Simulation summary

Formula & Case & Functional & Remark & ¹¹⁵In quadrupolar coupling constant C_Q [MHz] \\
\hline
amorphous-phase InGaZnO₄ & In atom (bonded to 6 O; 3.56 Å from the defect) at an O vacancy holding one H (charge +1; as H on metal; the missing O was bonded to 1 In, 1 Ga and 2 Zn; nearest metals Ga at 2.0 Å, Zn at 2.2 Å, Zn at 2.4 Å, In at 3.0 Å and Ga at 3.1 Å) & HSE06 on r²SCAN geometries & such values missed their lab check, which had only other elements; a learned potential made the glass & -110 \\